When cupric oxide (space group P3m1) is calculated with r2SCAN (remark: doubtful: a missing or small moment may come from starting with too little spin, or none), the theoretical density is 5.949 g/cm3, the mean nearest-neighbor separation is 1.912 Å, the a is 3.111 Å and the average nearest-neighbor distance at the 4-coordinate Cu site is 1.934 Å. Measurements on CuO (C2/c) find a density of 6.49 g/cm³.
When Zr5GeTa2C2 (space group I4/mmm) is calculated with r2SCAN, the theoretical density is 8.445 g/cm3, the mean nearest-neighbor separation is 2.393 Å, the a is 6.503 Å, the c-axis length is 8.506 Å, the mean separation ⟨d⟩ between zirconium and its 2 closest neighbors is 2.268 Å and the mean separation ⟨d⟩ between germanium and its 2 closest neighbors is 2.109 Å.
When Au$_{2}$HgGeS$_{2}$Te$_{2}$ (space group C2) is calculated with PBEsol, the theoretical density is 7.487 g/cm3, the mean nearest-neighbor separation is 2.405 Å, the a is 13.59 Å, the lattice parameter b is 5.503 Å, the c-axis length is 6.215 Å and the β (conventional cell) is 109.7 °.
We ran HSE06 on HgMg3S3Se (space group R3m) and found that its theoretical density is 3.821 g/cm3, its mean nearest-neighbor separation is 2.473 Å, its a is 4.108 Å, its c-axis length is 40.02 Å and its average nearest-neighbor distance at the 4-coordinate Mg site is 2.492 Å.
We ran r2SCAN on Ga$_{2}$AlSb$_{2}$As (space group Imm2) and found that its theoretical density is 5.008 g/cm3, its mean nearest-neighbor separation is 2.530 Å, its a is 4.233 Å, its lattice parameter b is 12.70 Å, its c-axis length is 5.980 Å and its average nearest-neighbor distance at the 4-coordinate Sb site is 2.647 Å.
We ran r2SCAN on Ru$_{3}$CuSi$_{2}$ (space group P4/mmm) and found that its theoretical density is 9.372 g/cm3, its mean nearest-neighbor separation is 2.484 Å, its a is 2.900 Å, its c-axis length is 8.908 Å and its average nearest-neighbor distance at the 14-coordinate Cu site is 2.748 Å.
We ran r2SCAN on rock-salt indium monoselenide (+2.25% equibiaxial strain in (001)) and found that its theoretical density is 6.268 g/cm3 and its maximum first-shell bond length around selenium is 2.997 Å. In experiments on unstrained InSe (phase not stated), the density is 5.55 g/cm³.
We ran r2SCAN on La2AlCd (space group P4/mmm) and found that its theoretical density is 5.967 g/cm3, its mean nearest-neighbor separation is 3.325 Å, its a is 3.813 Å, its c-axis length is 7.983 Å and its average nearest-neighbor distance at the 8-coordinate Al site is 3.294 Å.
When FrK$_{3}$I$_{4}$ (space group Cmmm) is calculated with HSE06, the theoretical density is 3.515 g/cm3, the mean nearest-neighbor separation is 3.613 Å, the a is 10.46 Å, the lattice parameter b is 14.75 Å, the c-axis length is 5.194 Å and the average nearest-neighbor distance at the 6-coordinate I site is 3.689 Å.
When Hf$_{3}$InN$_{4}$ (space group Pm$\bar{3}$m) is calculated with r2SCAN, the theoretical density is 12.21 g/cm3, the mean nearest-neighbor separation is 2.290 Å, the a is 4.579 Å, the mean separation ⟨d⟩ between hafnium and its 6 closest neighbors is 2.290 Å and the mean separation ⟨d⟩ between indium and its 6 closest neighbors is 2.290 Å.
When CsCl-type IrAl (uniaxially strained by -2.25% along [001]) is calculated with r2SCAN, the theoretical density is 13.70 g/cm3, the mean nearest-neighbor separation is 2.584 Å, the distance from iridium to the closest atom in its first coordination shell is 2.584 Å, the maximum first-shell bond length around iridium is 2.584 Å and the average lateral strain is 0.675 %. When unstrained IrAl (Pm-3m) is measured, the density is 13.709 g/cm³ (X-ray).
We ran r2SCAN on CsRb$_{2}$AgF$_{4}$ (space group Imm2) and found that its theoretical density is 4.630 g/cm3, its mean nearest-neighbor separation is 2.524 Å, its a is 3.812 Å, its lattice parameter b is 6.752 Å, its c-axis length is 13.60 Å and its mean separation ⟨d⟩ between cesium and its 6 closest neighbors is 2.903 Å.
We ran PBEsol on ordered Na$_{0.75}$Li$_{0.25}$H (space group Pm$\bar{3}$m) and found that its theoretical density is 1.325 g/cm3, its mean nearest-neighbor separation is 2.322 Å, its a is 4.644 Å, its mean separation ⟨d⟩ between lithium and its 6 closest neighbors is 2.322 Å and its mean separation ⟨d⟩ between sodium and its 6 closest neighbors is 2.322 Å.
We ran r2SCAN on ScAlWO$_{6}$ (space group P$\bar{3}$1c) and found that its theoretical density is 6.048 g/cm3, its mean nearest-neighbor separation is 1.929 Å, its a is 4.943 Å, its c-axis length is 9.130 Å and its average nearest-neighbor distance at the 6-coordinate Sc site is 2.143 Å.
When IrPt (space group R$\bar{3}$m) is calculated with r2SCAN, the theoretical density is 21.80 g/cm3, the mean nearest-neighbor separation is 2.702 Å, the a is 2.753 Å, the c-axis length is 26.97 Å and the average nearest-neighbor distance at the 12-coordinate Ir site is 2.731 Å.
When BeMg$_{3}$S$_{4}$ (space group I$\bar{4}$2m) is calculated with HSE06, the theoretical density is 2.148 g/cm3, the mean nearest-neighbor separation is 2.256 Å, the a is 5.479 Å, the c-axis length is 10.83 Å and the average nearest-neighbor distance at the 4-coordinate Mg site is 2.445 Å.